Simulation summary

## RhPtCu2 [R3m], (11-20) face, 4.0 Å film
hybrid DFT (HSE06) results
density of electronic states g(E) within roughly 0.2 eV on either side of the Fermi level: 0.375 states/eV per atom

## ScInTiZnN [Pmmm]
DFT (r2SCAN) results
density of electronic states g(E) within roughly 0.4 eV on either side of the Fermi level: 0.613 states/eV per atom
energy relative to the composition-weighted average of Sc2TiZnN and In2TiZnN in their P4/mmm forms: -56.35 meV/atom